| formula | symmetry | functional | remark | highest phonon wavenumber at q = 0 (without LO–TO splitting) [cm^-1] |
|---|---|---|---|---|
| Zn2Be3Se2Te3 | #160 | r2SCAN meta-GGA | without LO-TO splitting | 523 |
| LiO8 (lithium oxide) | #8 | r2SCAN meta-GGA | without LO-TO splitting | 1541 |